compound  space group  case  functional  remark  result
beta-Pt2Si  -  +1.2% isotropic strain within the (0001) plane  PW91  -  mean density of states in a window of roughly ±0.2 eV centred on EF 0.202 states/eV per atom; elastic strain energy 1.770 meV atom⁻¹; average of the two in-plane principal stresses (tension taken as positive) 1.940 GPa
1T-TiSe2  No. 164  P = 3 GPa  r2SCAN+rVV10  -  mean density of states in a window of roughly ±0.2 eV centred on EF 0.227 states/eV per atom; average band velocity magnitude at EF 3.806 10⁵ m/s
BiFe2SbO6  No. 8  -  PBE  doubtful  mean density of states in a window of roughly ±0.2 eV centred on EF 0.118 states/eV per atom; spin polarization near EF -12.59 %
hcp Cu  -  +2.25% isotropic strain within the (10-10) plane  LDA  -  mean density of states in a window of roughly ±0.2 eV centred on EF 0.308 states/eV per atom; average band velocity magnitude at EF 10.16 10⁵ m/s; elastic strain energy 9.856 meV atom⁻¹; average of the two in-plane principal stresses (tension taken as positive) 5.908 GPa
Be5Sc  No. 191  -  PBE  -  mean density of states in a window of roughly ±0.2 eV centred on EF 0.283 states/eV per atom
MoGeSi  No. 123  under biaxial strain of +1.5% in the (001) plane, other dimensions fixed  PBE  -  mean density of states in a window of roughly ±0.2 eV centred on EF 0.157 states/eV per atom; elastic strain energy 8.454 meV atom⁻¹; average of the two in-plane principal stresses (tension taken as positive) 6.217 GPa
CoCu  P3m1  -0.5% biaxial strain in the (0001) plane  PBE  -  mean density of states in a window of roughly ±0.2 eV centred on EF 0.714 states/eV per atom; spin polarization near EF -52.20 %; maximum local spin moment 1.685 Bohr magnetons; elastic strain energy 0.950 meV atom⁻¹; average of the two in-plane principal stresses (tension taken as positive) -1.998 GPa
ordered Hf0.5Ti0.5N  No. 123  constrained to the HfZrN2 lattice  PBE  -  mean density of states in a window of roughly ±0.2 eV centred on EF 0.472 states/eV per atom; average band velocity magnitude at EF 6.554 10⁵ m/s